orthorhombic Fe$_{3}$O$_{4}$ (#74)
functional: HSE
calculated E$_{g}$^dir: 0.97 eV
mass density: 5.16 g cm⁻³
lab value: Fe3O4 (Fd-3m): density 5.2 g/cm³ (293 K)

Sr2LuF7 (I4mm)
functional: HSE
calculated E$_{g}$^dir: 8.25 eV